Relaxed structures from a DFT study of Ga on Al's site next to N on O's site in Al2O3 (R-3c)

They can include metastable forms and reference structures, such as a clean host or a free molecule. Learned potentials proposed many of the starting structures, and made any amorphous part.

A periodic cell (Al75GaNO113, charge +1), relaxed in HSE06:
190
Lattice="4.7529 10.9763 -4.3267 7.1293 -9.6043 -4.3267 -11.8822 -1.372 -4.3267" pbc="T T T"
O -0.732 -1.489 -11.913
O 1.644 0.104 -11.886
O -0.919 1.365 -11.897
Al -0.006 -0.016 -11.067
Al -0.011 -2.762 -10.589
Al -2.383 1.379 -10.586
Al 2.366 1.359 -10.552
O 3.109 -2.88 -9.753
O -1.479 -0.006 -9.752
O -1.651 -5.381 -9.731
O -3.834 -4.122 -9.739
O 0.917 -4.132 -9.748
O -1.659 -2.869 -9.749
O -4.029 -1.264 -9.743
O 0.706 -1.278 -9.738
O 5.471 -1.257 -9.741
O 0.726 1.24 -9.688
O -4.023 1.262 -9.738
O 5.465 1.254 -9.739
O -1.651 2.859 -9.74
O 3.097 2.856 -9.722
O -3.834 4.114 -9.738
O 0.921 4.123 -9.74
O -1.651 5.381 -9.74
O 3.231 -0.017 -9.645
Al -4.745 -5.497 -8.892
Al -0.005 -5.499 -8.901
Al 2.334 -1.467 -8.899
Al -2.403 -1.395 -8.91
Al 7.133 -1.368 -8.9
Al -4.75 2.744 -8.89
Al 4.751 2.749 -8.89
Al -0.012 2.758 -8.89
Al -2.378 6.862 -8.899
Al -4.755 -8.236 -8.407
Al 2.392 -4.168 -8.428
Al -2.385 -4.126 -8.421
Al -4.747 0.011 -8.412
Al -0.108 0.008 -8.438
Al 4.759 -0.009 -8.423
Al 9.504 -0.003 -8.426
Al -2.384 4.122 -8.415
Al 2.375 4.134 -8.417
Al -4.757 8.232 -8.413
O -3.112 -8.357 -7.555
O -0.729 -6.75 -7.562
O -5.483 -6.75 -7.572
O -3.295 -5.494 -7.572
O 1.449 -5.496 -7.56
O -5.475 -4.233 -7.567
O -0.727 -4.232 -7.579
O 4.04 -4.242 -7.572
O 1.689 -2.706 -7.603
O -3.113 -2.647 -7.569
O 6.424 -2.639 -7.58
O -5.662 -1.369 -7.565
O -0.984 -1.405 -7.626
O 3.878 -1.405 -7.577
O 8.59 -1.373 -7.583
O -3.11 -0.109 -7.572
O 6.406 -0.116 -7.579
O -5.479 1.486 -7.566
O -0.763 1.511 -7.572
O 4.057 1.472 -7.568
O 8.778 1.483 -7.586
O 6.209 2.747 -7.572
O -3.307 2.752 -7.573
O 1.413 2.803 -7.579
O -5.481 4.006 -7.575
O -0.746 4.025 -7.569
O 4.017 3.993 -7.562
O 8.777 4.007 -7.575
O -7.861 5.6 -7.581
O -3.108 5.605 -7.581
O 1.639 5.611 -7.578
O -5.679 6.859 -7.581
O -0.924 6.87 -7.575
O -3.112 8.127 -7.567
O -0.929 -9.618 -7.544
N 1.397 -0.243 -7.282
Al 0.018 -2.739 -6.83
Al -7.128 -6.86 -6.73
Al -2.379 -6.868 -6.731
Al 2.371 -6.866 -6.722
Al 4.82 -2.797 -6.733
Al -4.752 -2.745 -6.73
Al 9.502 -2.749 -6.736
Al -7.122 1.376 -6.712
Al -2.393 1.384 -6.731
Ga 2.341 1.387 -6.73
Al 7.132 1.37 -6.735
Al -4.756 5.486 -6.742
Al -0.005 5.503 -6.735
Al 4.755 5.454 -6.704
Al -2.367 9.598 -6.735
Al -4.754 -5.489 -6.254
Al 0.001 -5.472 -6.258
Al -2.376 -1.362 -6.263
Al 2.63 -1.384 -6.257
Al 7.138 -1.373 -6.255
Al -2.377 6.857 -6.259
Al 2.374 -9.606 -6.249
Al 4.753 -5.508 -6.247
Al -7.128 -1.368 -6.231
Al -9.5 2.737 -6.235
Al -4.757 2.744 -6.25
Al 4.763 2.734 -6.236
Al -0.027 2.788 -6.242
Al 2.368 6.848 -6.243
Al 7.134 6.854 -6.241
O 0.859 -1 -6.005
O 3.098 -8.121 -5.407
O 5.676 -6.868 -5.405
O 0.914 -6.84 -5.398
O -1.64 -5.579 -5.408
O 3.1 -5.596 -5.405
O 7.86 -5.607 -5.397
O -8.786 -4.003 -5.417
O -4.02 -4 -5.415
O 5.491 -4.021 -5.408
O 0.741 -3.893 -5.413
O 3.331 -2.767 -5.394
O -6.204 -2.741 -5.403
O -1.37 -2.693 -5.407
O -8.786 -1.483 -5.404
O -4.015 -1.484 -5.408
O 5.495 -1.497 -5.405
O -6.399 0.108 -5.389
O -1.644 0.127 -5.42
O -8.58 1.369 -5.382
O -3.836 1.373 -5.405
O 5.691 1.372 -5.4
O -6.397 2.627 -5.399
O -1.664 2.643 -5.401
O 3.141 2.652 -5.358
O -4.023 4.218 -5.405
O 5.487 4.228 -5.407
O 0.73 4.253 -5.406
O -1.455 5.495 -5.408
O 3.299 5.486 -5.397
O 0.726 6.761 -5.418
O 5.481 6.753 -5.423
O 3.116 8.345 -5.441
O 0.925 9.603 -5.42
O 3.171 0.091 -5.338
O 0.894 1.5 -5.309
Al 4.752 -8.24 -4.574
Al -2.393 -4.112 -4.579
Al 2.387 -4.115 -4.562
Al -9.509 -0.001 -4.551
Al -4.75 -0.002 -4.566
Al -0.011 0.118 -4.573
Al -2.368 4.121 -4.563
Al 4.753 8.232 -4.574
Al 4.799 0.001 -4.532
Al 2.377 4.124 -4.546
Al 2.377 -6.857 -4.083
Al -4.752 -2.74 -4.09
Al 4.771 -2.747 -4.07
Al -7.132 1.365 -4.07
Al -2.395 1.385 -4.085
Al 2.409 1.392 -4.064
Al 0.011 5.483 -4.094
Al 4.752 5.485 -4.074
Al -0.06 -2.854 -3.99
O 1.636 -5.358 -3.253
O -3.083 -2.851 -3.269
O 1.631 -2.812 -3.298
O -0.682 -1.266 -3.328
O -3.293 0 -3.252
O 1.455 -0.007 -3.286
O -0.944 -4.171 -3.228
O 3.822 -4.111 -3.241
O -5.474 -1.262 -3.243
O 4.042 -1.269 -3.225
O -5.482 1.256 -3.233
O -0.742 1.262 -3.23
O 4.042 1.262 -3.212
O -3.111 2.855 -3.235
O 1.666 2.865 -3.212
O -0.914 4.112 -3.245
O 3.84 4.122 -3.223
O 1.65 5.377 -3.243
Al -2.369 -1.367 -2.423
Al 2.383 -1.362 -2.407
Al 0.009 2.75 -2.396
Al 0.012 0.006 -1.927
O 0.919 -1.372 -1.099
O -1.641 -0.121 -1.106
O 0.733 1.477 -1.082

A periodic cell (Al75GaNO113, net moment 1 μB), relaxed in HSE06:
190
Lattice="4.7529 10.9763 -4.3267 7.1293 -9.6043 -4.3267 -11.8822 -1.372 -4.3267" pbc="T T T"
O -0.724 -1.485 -11.904
O 1.648 0.11 -11.909
O -0.922 1.371 -11.906
Al 0.001 0.001 -11.067
Al 0.003 -2.746 -10.578
Al -2.373 1.37 -10.577
Al 2.378 1.371 -10.583
O -1.457 -0.016 -9.755
O 0.731 1.254 -9.755
O -1.647 -5.378 -9.732
O -3.831 -4.116 -9.733
O 0.919 -4.117 -9.733
O -1.647 -2.86 -9.737
O 3.105 -2.855 -9.733
O -4.026 -1.262 -9.737
O 0.733 -1.266 -9.74
O 5.481 -1.253 -9.735
O 3.298 0 -9.738
O -4.019 1.261 -9.728
O 5.479 1.262 -9.735
O -1.649 2.856 -9.744
O 3.111 2.856 -9.746
O -3.83 4.11 -9.722
O 0.927 4.111 -9.748
O -1.655 5.382 -9.746
Al -4.754 -5.488 -8.893
Al -0.001 -5.491 -8.892
Al -2.376 -1.378 -8.9
Al 2.382 -1.372 -8.894
Al 7.13 -1.361 -8.893
Al -4.753 2.739 -8.887
Al 0.001 2.734 -8.9
Al 4.752 2.744 -8.894
Al -2.377 6.86 -8.895
Al -4.755 -8.232 -8.418
Al -2.377 -4.121 -8.412
Al 2.362 -4.113 -8.409
Al -4.755 -0.005 -8.415
Al 0.006 -0.018 -8.433
Al 4.755 -0.001 -8.415
Al 9.507 0.001 -8.413
Al -2.372 4.118 -8.414
Al 2.382 4.12 -8.424
Al -4.752 8.23 -8.414
O -0.924 -9.606 -7.576
O -3.105 -8.347 -7.583
O -5.482 -6.749 -7.575
O -0.731 -6.749 -7.573
O -3.299 -5.49 -7.574
O 1.448 -5.487 -7.565
O -5.482 -4.23 -7.573
O -0.73 -4.229 -7.57
O 4.014 -4.215 -7.558
O -3.108 -2.642 -7.572
O 1.647 -2.633 -7.569
O 6.404 -2.625 -7.566
O -5.677 -1.375 -7.573
O -0.922 -1.385 -7.58
O 3.835 -1.373 -7.572
O 8.588 -1.368 -7.569
O -3.11 -0.134 -7.579
O 1.653 -0.12 -7.578
O 6.403 -0.109 -7.572
O -0.742 1.448 -7.638
O -5.473 1.483 -7.571
O 4.033 1.482 -7.573
O 8.778 1.484 -7.574
O 1.487 2.728 -7.608
O 6.209 2.745 -7.567
O -5.467 3.999 -7.566
O 4.028 4.006 -7.571
O 8.777 4.004 -7.57
O -0.711 4.052 -7.627
O -7.851 5.6 -7.569
O -3.101 5.6 -7.568
O 1.656 5.606 -7.575
O -5.671 6.858 -7.57
O -0.923 6.872 -7.574
O -3.106 8.122 -7.571
O -3.264 2.738 -7.532
Al -7.127 -6.862 -6.729
Al -2.38 -6.864 -6.736
Al 2.361 -6.859 -6.716
Al -4.759 -2.75 -6.731
Al -0.001 -2.747 -6.729
Al 4.755 -2.737 -6.721
Al 9.511 -2.739 -6.726
Al -2.353 1.31 -6.74
Al -7.126 1.372 -6.729
Al 2.39 1.359 -6.739
Al 7.131 1.372 -6.73
Al -4.747 5.488 -6.725
Al 0.004 5.512 -6.736
Al 4.753 5.49 -6.726
Al -2.38 9.606 -6.731
Al -7.135 -1.375 -6.253
Al -2.383 -1.398 -6.254
Al 2.371 -9.602 -6.246
Al -4.754 -5.493 -6.25
Al -0.005 -5.486 -6.248
Al 4.742 -5.491 -6.227
Al 2.375 -1.375 -6.248
Al 7.132 -1.373 -6.25
Al -9.508 2.747 -6.247
Al -4.74 2.738 -6.236
Al 4.755 2.746 -6.249
Ga 0.024 2.767 -6.218
Al -2.376 6.868 -6.25
Al 2.382 6.865 -6.248
Al 7.132 6.857 -6.243
O 3.097 -8.121 -5.4
O 0.917 -6.857 -5.404
O 5.672 -6.861 -5.408
O -1.649 -5.599 -5.409
O 3.096 -5.595 -5.392
O 7.855 -5.6 -5.41
O -8.779 -4.005 -5.406
O -4.028 -4.009 -5.408
O 0.726 -4.006 -5.405
O 5.476 -4.004 -5.402
O -1.456 -2.753 -5.408
O -6.213 -2.745 -5.411
O 3.296 -2.743 -5.403
O -8.782 -1.485 -5.412
O -4.032 -1.493 -5.409
O 0.725 -1.49 -5.407
O 5.483 -1.485 -5.406
O -6.413 0.107 -5.409
O -1.658 0.081 -5.418
O 3.117 0.104 -5.411
O -3.863 1.343 -5.403
O 0.959 1.318 -5.404
O -8.588 1.373 -5.413
O 5.676 1.373 -5.407
O -6.4 2.63 -5.407
O 3.104 2.634 -5.411
N -1.679 2.673 -5.396
O -4.03 4.235 -5.393
O 5.483 4.227 -5.404
O 0.779 4.307 -5.398
O -1.446 5.518 -5.4
O 3.312 5.498 -5.405
O 5.488 6.75 -5.402
O 0.734 6.776 -5.41
O 3.107 8.349 -5.409
O 0.922 9.611 -5.406
Al 4.749 -8.232 -4.566
Al -2.379 -4.119 -4.564
Al 2.372 -4.113 -4.559
Al -9.51 -0.001 -4.574
Al -4.776 -0.018 -4.565
Al -0.017 -0.01 -4.569
Al 4.757 -0.002 -4.568
Al 2.402 4.127 -4.557
Al 4.754 8.233 -4.566
Al -2.389 4.18 -4.516
Al 2.375 -6.858 -4.078
Al -4.753 -2.745 -4.09
Al -0.001 -2.746 -4.086
Al 4.75 -2.746 -4.081
Al -7.134 1.372 -4.086
Al -2.449 1.373 -4.082
Al 2.379 1.366 -4.086
Al 0.015 5.508 -4.083
Al 4.765 5.493 -4.082
O -0.752 1.289 -3.292
O 1.645 2.86 -3.255
O 1.648 -5.376 -3.235
O -0.918 -4.113 -3.241
O 3.828 -4.117 -3.238
O -3.103 -2.852 -3.248
O 1.646 -2.856 -3.242
O -5.487 -1.263 -3.247
O -0.732 -1.255 -3.245
O 4.022 -1.261 -3.244
O -3.313 -0.008 -3.239
O 1.446 0 -3.238
O -5.49 1.258 -3.238
O 4.025 1.261 -3.247
O -3.128 2.865 -3.207
O -0.92 4.138 -3.232
O 3.839 4.118 -3.244
O 1.659 5.385 -3.234
Al -2.381 -1.372 -2.401
Al 2.373 -1.374 -2.402
Al -0.007 2.751 -2.411
Al 0.001 -0.004 -1.925
O 0.92 -1.374 -1.082
O -1.649 -0.105 -1.09
O 0.721 1.484 -1.096

A periodic cell (Al75GaNO113, charge -1), relaxed in HSE06:
190
Lattice="4.7529 10.9763 -4.3267 7.1293 -9.6043 -4.3267 -11.8822 -1.372 -4.3267" pbc="T T T"
O -0.731 -1.49 -11.898
O 1.646 0.041 -11.89
O -0.955 1.349 -11.901
Al 0.012 0.003 -11.06
Al 0 -2.745 -10.579
Al -2.376 1.366 -10.581
Al 2.361 1.405 -10.592
O -1.649 -5.378 -9.728
O -3.836 -4.105 -9.748
O 0.924 -4.117 -9.737
O -1.651 -2.854 -9.736
O 3.105 -2.855 -9.735
O -4.029 -1.26 -9.735
O 0.721 -1.275 -9.725
O 5.482 -1.265 -9.734
O -1.466 -0.007 -9.735
O 3.299 0.002 -9.734
O 0.711 1.23 -9.7
O -4.025 1.26 -9.736
O 5.496 1.255 -9.721
O 3.13 2.823 -9.657
O -1.653 2.854 -9.735
O -3.835 4.117 -9.735
O 0.88 4.151 -9.669
O -1.66 5.381 -9.731
Al -4.76 -5.481 -8.896
Al 0.017 -5.491 -8.895
Al -2.38 -1.366 -8.894
Al 2.375 -1.364 -8.9
Al 7.129 -1.374 -8.895
Al -4.751 2.743 -8.895
Al 0.002 2.74 -8.895
Al 4.763 2.74 -8.88
Al -2.378 6.863 -8.891
Al -4.744 -8.241 -8.383
Al -2.373 -4.095 -8.422
Al 2.384 -4.109 -8.413
Al -4.755 0.001 -8.413
Al -0.001 0 -8.413
Al 4.749 0.001 -8.415
Al 9.505 0 -8.413
Al -2.374 4.116 -8.413
Al 2.382 4.11 -8.449
Al -4.751 8.226 -8.414
O -0.868 -9.629 -7.577
N -3.126 -8.42 -7.575
O -5.498 -6.726 -7.573
O -0.633 -6.734 -7.588
O 1.48 -5.472 -7.568
O -3.341 -5.402 -7.584
O -5.503 -4.209 -7.569
O -0.726 -4.224 -7.574
O 4.03 -4.225 -7.572
O -3.107 -2.618 -7.575
O 1.651 -2.631 -7.571
O 6.401 -2.633 -7.573
O -5.676 -1.37 -7.572
O -0.923 -1.372 -7.57
O 3.832 -1.374 -7.572
O 8.584 -1.372 -7.575
O -3.107 -0.107 -7.572
O 1.65 -0.115 -7.565
O 6.4 -0.115 -7.57
O -5.478 1.484 -7.576
O -0.735 1.481 -7.565
O 8.763 1.476 -7.575
O -3.298 2.743 -7.573
O 1.45 2.744 -7.56
O 6.213 2.746 -7.567
O -5.478 4.005 -7.575
O -0.741 4.001 -7.554
O 4.031 4.006 -7.556
O 8.772 4.006 -7.569
O -7.86 5.596 -7.569
O -3.105 5.596 -7.57
O 1.658 5.602 -7.563
O -5.676 6.845 -7.577
O -0.917 6.856 -7.571
O -3.097 8.109 -7.571
O 4.038 1.473 -7.546
Ga -2.401 -6.904 -6.866
Al -7.131 -6.858 -6.731
Al 2.378 -6.858 -6.731
Al -4.758 -2.741 -6.73
Al 0.001 -2.745 -6.731
Al 4.753 -2.742 -6.729
Al 9.501 -2.747 -6.732
Al -7.128 1.377 -6.732
Al -2.376 1.372 -6.729
Al 2.377 1.376 -6.732
Al 7.125 1.371 -6.73
Al -4.752 5.486 -6.731
Al 0.006 5.483 -6.733
Al 4.751 5.487 -6.73
Al -2.376 9.602 -6.728
Al -2.377 -1.373 -6.252
Al 2.375 -1.369 -6.253
Al 7.125 -1.369 -6.254
Al -4.747 2.744 -6.253
Al 0.001 2.744 -6.252
Al -2.374 6.858 -6.251
Al 2.377 6.856 -6.252
Al 7.127 6.862 -6.251
Al 2.378 -9.605 -6.249
Al -4.758 -5.486 -6.24
Al -0.001 -5.492 -6.245
Al 4.758 -5.489 -6.248
Al -7.139 -1.367 -6.242
Al -9.508 2.737 -6.242
Al 4.749 2.747 -6.246
O 3.109 -8.121 -5.409
O 0.933 -6.86 -5.403
O 5.668 -6.859 -5.405
O -1.629 -5.584 -5.389
O 3.109 -5.597 -5.406
O 7.845 -5.581 -5.432
O -8.779 -4.006 -5.408
O -4.03 -3.994 -5.404
O 0.73 -4.003 -5.408
O 5.475 -3.997 -5.411
O -6.212 -2.738 -5.404
O -1.456 -2.743 -5.408
O 3.294 -2.741 -5.408
O -8.787 -1.48 -5.409
O -4.023 -1.482 -5.41
O 0.725 -1.485 -5.411
O 5.476 -1.478 -5.411
O -6.385 0.11 -5.417
O -1.65 0.109 -5.412
O 3.103 0.111 -5.406
O -8.557 1.371 -5.431
O -3.828 1.371 -5.41
O 0.92 1.372 -5.408
O 5.675 1.375 -5.404
O -6.383 2.635 -5.42
O -1.65 2.631 -5.407
O 3.104 2.632 -5.403
O -4.019 4.229 -5.412
O 0.727 4.228 -5.405
O 5.484 4.228 -5.405
O -1.455 5.489 -5.405
O 3.299 5.489 -5.404
O 0.728 6.748 -5.407
O 5.48 6.747 -5.408
O 3.103 8.34 -5.408
O 0.921 9.6 -5.41
Al 4.756 -8.234 -4.566
Al -2.376 -4.121 -4.566
Al 2.376 -4.115 -4.567
Al -4.746 -0.003 -4.565
Al -0.002 0.001 -4.57
Al 4.75 0.003 -4.564
Al -2.373 4.115 -4.565
Al 2.377 4.117 -4.563
Al 4.752 8.232 -4.567
Al -9.537 0.023 -4.543
Al 2.379 -6.859 -4.088
Al -4.751 -2.746 -4.086
Al 0 -2.745 -4.088
Al 4.746 -2.739 -4.085
Al -7.12 1.35 -4.094
Al -2.376 1.373 -4.088
Al 2.374 1.372 -4.085
Al 0 5.485 -4.086
Al 4.754 5.488 -4.087
O 1.453 -0.008 -3.259
O -0.735 1.258 -3.258
O 1.648 -5.375 -3.244
O -0.916 -4.109 -3.238
O 3.826 -4.113 -3.245
O -3.103 -2.855 -3.245
O 1.648 -2.855 -3.246
O -5.469 -1.267 -3.24
O -0.732 -1.263 -3.249
O 4.02 -1.257 -3.244
O -3.292 -0.002 -3.247
O -5.466 1.257 -3.248
O 4.027 1.261 -3.248
O -3.104 2.856 -3.246
O 1.65 2.857 -3.248
O -0.923 4.112 -3.247
O 3.834 4.121 -3.249
O 1.651 5.379 -3.249
Al -2.378 -1.375 -2.403
Al 2.372 -1.366 -2.4
Al 0.001 2.735 -2.39
Al -0.005 -0.007 -1.932
O 0.915 -1.385 -1.095
O -1.655 -0.119 -1.086
O 0.708 1.463 -1.129

A periodic cell (Al75GaNO113, charge +1), relaxed in DD-r2SCAN (32.2% exact exchange):
190
Lattice="4.7188 10.8976 -4.2966 7.0782 -9.5354 -4.2966 -11.797 -1.3622 -4.2966" pbc="T T T"
O -0.728 -1.476 -11.83
O 1.631 0.104 -11.803
O -0.913 1.357 -11.814
Al -0.007 -0.014 -10.988
Al -0.012 -2.74 -10.515
Al -2.367 1.37 -10.513
Al 2.348 1.351 -10.479
O -1.64 -5.342 -9.663
O -3.808 -4.091 -9.67
O 0.909 -4.101 -9.679
O 3.087 -2.858 -9.684
O -1.648 -2.847 -9.68
O -4.001 -1.254 -9.674
O 0.7 -1.268 -9.668
O 5.431 -1.247 -9.671
O -1.47 -0.005 -9.683
O 5.426 1.247 -9.67
O -3.995 1.255 -9.67
O -1.639 2.839 -9.672
O 3.074 2.836 -9.654
O -3.808 4.086 -9.67
O 0.913 4.095 -9.671
O -1.64 5.344 -9.671
O 3.207 -0.015 -9.578
O 0.72 1.232 -9.62
Al -4.712 -5.456 -8.828
Al -0.005 -5.458 -8.837
Al 2.318 -1.455 -8.837
Al -2.387 -1.384 -8.846
Al 7.08 -1.357 -8.837
Al -4.717 2.725 -8.827
Al -0.013 2.739 -8.826
Al 4.716 2.731 -8.826
Al -2.362 6.813 -8.836
Al -2.368 -4.095 -8.362
Al 2.374 -4.136 -8.369
Al -4.714 0.012 -8.353
Al -0.109 0.009 -8.38
Al 4.723 -0.007 -8.363
Al 9.435 -0.002 -8.368
Al -2.367 4.093 -8.357
Al 2.357 4.105 -8.358
Al -4.724 8.174 -8.355
Al -4.722 -8.175 -8.349
O -0.977 -1.393 -7.572
O -0.922 -9.548 -7.491
O -3.091 -8.295 -7.502
O -5.445 -6.701 -7.518
O -0.725 -6.701 -7.509
O -3.272 -5.453 -7.518
O 1.439 -5.455 -7.506
O -5.437 -4.201 -7.514
O -0.723 -4.199 -7.525
O 4.01 -4.209 -7.519
O 1.675 -2.684 -7.548
O -3.093 -2.628 -7.515
O 6.376 -2.619 -7.526
O -5.621 -1.358 -7.512
O 3.848 -1.393 -7.522
O 8.528 -1.362 -7.529
O -3.089 -0.106 -7.519
O 6.358 -0.113 -7.525
O -5.442 1.476 -7.513
O -0.759 1.5 -7.519
O 4.024 1.461 -7.514
O 8.714 1.473 -7.533
O -3.283 2.733 -7.519
O 6.164 2.729 -7.518
O 1.404 2.781 -7.525
O -5.443 3.979 -7.521
O -0.741 3.998 -7.515
O 3.987 3.966 -7.509
O 8.713 3.98 -7.521
O -7.805 5.56 -7.527
O -3.087 5.565 -7.528
O 1.626 5.571 -7.524
O -5.638 6.811 -7.527
O -0.917 6.822 -7.521
O -3.091 8.07 -7.513
N 1.387 -0.237 -7.229
Al 0.016 -2.717 -6.78
Al -7.077 -6.81 -6.682
Al -2.363 -6.817 -6.682
Al 2.353 -6.816 -6.674
Al 4.784 -2.775 -6.684
Al -4.719 -2.724 -6.681
Al 9.433 -2.728 -6.687
Al -7.072 1.367 -6.664
Al -2.377 1.375 -6.682
Ga 2.326 1.381 -6.677
Al 7.08 1.362 -6.687
Al -4.722 5.448 -6.693
Al 4.719 5.417 -6.656
Al -0.006 5.464 -6.686
Al -2.352 9.53 -6.685
Al 2.356 -9.536 -6.206
Al 4.719 -5.467 -6.203
Al -4.721 -5.449 -6.21
Al 0 -5.431 -6.213
Al -7.078 -1.357 -6.188
Al -2.36 -1.351 -6.22
Al 2.606 -1.374 -6.213
Al 7.086 -1.362 -6.212
Al -9.433 2.719 -6.191
Al -4.723 2.725 -6.206
Al 4.729 2.716 -6.193
Al -0.027 2.768 -6.199
Al -2.36 6.809 -6.215
Al 2.35 6.8 -6.2
Al 7.082 6.806 -6.198
O 0.849 -0.994 -5.956
O 3.076 -8.063 -5.369
O 0.906 -6.79 -5.359
O 5.634 -6.818 -5.367
O 3.077 -5.554 -5.367
O 7.803 -5.565 -5.359
O -1.628 -5.538 -5.369
O -8.723 -3.974 -5.378
O -3.992 -3.971 -5.376
O 5.451 -3.991 -5.369
O 0.736 -3.865 -5.375
O -6.162 -2.721 -5.365
O -1.363 -2.672 -5.368
O 3.306 -2.746 -5.356
O -8.723 -1.47 -5.366
O -3.987 -1.472 -5.369
O 5.454 -1.484 -5.366
O -6.354 0.108 -5.351
O -1.633 0.126 -5.382
O -3.81 1.365 -5.367
O 5.647 1.363 -5.362
O -6.352 2.61 -5.36
O -1.653 2.625 -5.363
O -3.994 4.188 -5.367
O 0.725 4.223 -5.367
O 5.447 4.199 -5.369
O 3.274 5.448 -5.359
O -1.446 5.456 -5.37
O 0.72 6.714 -5.379
O 5.441 6.707 -5.384
O 3.093 8.286 -5.402
O 0.917 9.535 -5.381
O 3.146 0.093 -5.302
O -8.52 1.361 -5.344
O 0.888 1.49 -5.273
O 3.118 2.635 -5.321
Al 4.717 -8.179 -4.541
Al -2.376 -4.081 -4.546
Al 2.369 -4.085 -4.529
Al -9.441 0 -4.518
Al -4.717 0 -4.532
Al 4.763 0.002 -4.5
Al -0.011 0.116 -4.542
Al -2.352 4.092 -4.53
Al 2.359 4.096 -4.513
Al 4.718 8.174 -4.54
Al 2.359 -6.807 -4.054
Al -4.719 -2.719 -4.061
Al -2.378 1.376 -4.056
Al 0.01 5.445 -4.065
Al -0.059 -2.831 -3.964
Al 4.736 -2.726 -4.042
Al -7.081 1.356 -4.041
Al 2.39 1.383 -4.034
Al 4.717 5.447 -4.046
O 1.619 -2.79 -3.274
O -0.678 -1.256 -3.304
O 1.445 -0.006 -3.262
O 1.623 -5.319 -3.23
O -0.937 -4.139 -3.206
O 3.795 -4.081 -3.217
O -3.063 -2.829 -3.245
O -5.437 -1.253 -3.219
O 4.012 -1.259 -3.203
O -3.269 0.001 -3.228
O -5.444 1.249 -3.21
O -0.737 1.254 -3.208
O 4.011 1.255 -3.189
O -3.089 2.835 -3.212
O 1.653 2.845 -3.189
O -0.907 4.083 -3.221
O 3.812 4.093 -3.201
O 1.637 5.34 -3.22
Al -2.352 -1.356 -2.404
Al 2.365 -1.351 -2.388
Al 0.007 2.731 -2.377
Al 0.011 0.007 -1.915
O 0.91 -1.361 -1.09
O -1.63 -0.118 -1.098
O 0.728 1.467 -1.073
